Simulation summary

ZnInGaO4 (space group R3m), Re on Zn's site; r²SCAN; minimum Re–O interatomic distance in charge state +2: 1.89 Å; displacement of Re from the lattice site in charge state +2: 0.17 Å
tetragonal MoSi₂ (moly disilicide) (space group I4/mmm), C11b lattice, tensile axis [100], 4 GPa isotropic pressure maintained, all other σ_ij relaxed, σ and ε taken from the pressurized state; r²SCAN (remark: past the first instability in r2SCAN); ε_trans along [010] at ε_axial = +15%: -3.4 %; ε_trans along [010] at ε_axial = +16.2%: -3.9 %; ε_trans along [010] at ε_axial = +17.5%: -4.9 %; ε_trans along [010] at ε_axial = +20%: -8.0 %
adsorbate-free Ir (111) facet, surface Ir atom (bonded to 9 Ir, and to N of the adsorbate; 0.1 Å above the adsorbate-free surface's top heavy atom; one of 2 alike) beside reacted SiH(NMe2)3 (split into C6H18N3Si (on Ir) and H (on Ir)), at a coverage of 0.98/nm²; r2SCAN+rVV10 (remark: other products may be lower); smallest bond length d(Ir–Ir): 2.68 Å; maximum bond distance r_max(Ir–Ir): 2.83 Å; bond length between surface Ir and adsorbate N: 2.22 Å
adlayer of Me-amd on Si-terminated NiSi2(111), 1.54 nm² cell, Me-amd: N,N'-dimethylacetamidinate; r2SCAN+rVV10//rev-vdW-DF2 (remark: not checked against measurements; at best metastable in rev-vdW-DF2; a forced packing, past saturation); mean formation energy per adsorbate at 4.6 per nm², referenced to CH₄(g), NH₃(g) and H₂(g): 4.74 eV
SiOCH, modeled as methylated amorphous SiO₂ with 2.8 Si-CH₃ and 1.4 OH per nm², reaction O-H* + SnCl4 → O-SnCl3* + HCl, simulation cell cross-section 1.45 nm²; HSE06-D3(BJ)//r2SCAN+rVV10 (remark: not checked against measurements; one patch of a glass that a learned potential made; the slab may have a lower form); ΔE, separated reactants → adsorbed products: -0.15 eV; E(separated products) − E(separated reactants): 0.19 eV; desorption energy E_des of the gas-phase product: 0.35 eV
rhombohedral lithium metaniobate (space group R3c), Cu replacing Li; r2SCAN with HSE06 band edges (remark: less sure for a partly filled d or f shell; the carriers may be the host's own; a charge may not be stable; the host's gap is unsure; this method missed its lab check); (3+/4+) charge transition level above the VBM: 0.69 eV; (3+/4+) charge transition level below the CBM: 4.34 eV; (2+/3+) charge transition level above the VBM: 0.83 eV; (2+/3+) charge transition level below the CBM: 4.20 eV
gas-phase dissociative electron attachment e⁻ + Ru(Me-amd)2 → Ru(Me-amd)⁻ + Me-amd, Me-amd: N,N'-dimethylacetamidinato; PBE0-D3(BJ)//ωB97X-D3(BJ) (remark: not checked against measurements); 0 K thermochemical threshold energy: 3.87 eV
gaseous HfCl3(StBu), name: (tert-butanethiolato)trichlorohafnium; ωB97X-D3(BJ); maximum Cl-Hf-S angle: 113 °
the reaction SiCl2CH3* → SiClCH3* + Cl* on Si-terminated PtSi(011) (axes b < a < c); r2SCAN+rVV10//rev-vdW-DF2 (remark: not checked against measurements); surface reaction energy ΔE, each adsorbate in its own cell: -0.22 eV
the reaction CH3C(N)NCHO* + O* → CH3C(N)NCO* + OH* on Cu(111); RPBE//rev-vdW-DF2 (remark: not checked against measurements); surface reaction energy ΔE, each adsorbate in its own cell: -0.39 eV
the aqueous cleavage of the Si-Cl bond of Si(OSiH3)3-Cl (a cluster model of SiO2 with leftover Cl) by water, 3 further explicit waters, in pure water, direct path with no adduct; B3LYP-D4/C-PCM (remark: this method missed its lab check); ΔG(lower → upper point) at T = 25 °C using the barrier-determining pair from ωB97M-V: 53.6 kJ/mol
Al substituting for one Si atom at a depth of 4.9 Å in Ni/Si-terminated NiSi(111), indexed with b < a < c; rev-vdW-DF2 (remark: this method missed its lab check on pure metals); substitutional energy of Al at the Si site (μ_Al and μ_Si from the pure solids): -0.10 eV
self-trapped holes (a peroxide at charge +2) in amorphous Ga2O3, mean over sites at the top of the valence band, Fermi level at the conduction band minimum, against the perfect film; HSE06 (relaxed in HSE06) (remark: a learned potential made the glass; not checked against measurements, and a related check on crystals missed); E^f (q = +2): 4.89 eV; E^f (q = +1): 2.79 eV
H atom loss from gaseous GaH(NH₃) to form Ga(NH₃); PBE0-D3(BJ)//ωB97X-D3(BJ) (remark: not checked against measurements); bond dissociation energy at 0 K: 2.71 eV
face-centred cubic Rh(111) contact with a 11-atomic-layer rocksalt-structure TaN(111) interlayer, Ta-terminated, layers given from bottom to top, coincidence supercell of 4:3:4 surface cells, strain ≤ 0.1%, close-packed directions rotated by 30° then 30° from one crystal to the next, leads in twin orientation; r²SCAN (remark: an idealized interface; a lower structure may exist); lower-interface interlayer spacing, Rh–TaN: 2.16 Å; nearest-neighbour Rh–N spacing (minimum) between the underlying Rh and the TaN: 3.53 Å; nearest-neighbour Rh–Ta spacing (minimum) between the underlying Rh and the TaN: 2.42 Å
elementary step Me-amd_ads + CH₃OH_ads → HMe-amd_ads + CH₃O_ads on the (111) facet of Rh, HMe-amd: N,N'-dimethylacetamidine, Me-amd: N,N'-dimethylacetamidinate; harmonic transition-state theory on rev-vdW-DF2 (remark: this method missed its lab check on barriers); log10 of the site-normalized forward rate constant in s⁻¹ at unit coverages, 200 °C: 10.5; log10 of the site-normalized forward rate constant in s⁻¹ at unit coverages, 300 °C: 10.4; log10 of the site-normalized forward rate constant in s⁻¹ at unit coverages, 400 °C: 10.4; log10 of the site-normalized backward rate constant in s⁻¹ at unit coverages, 300 °C: 11.7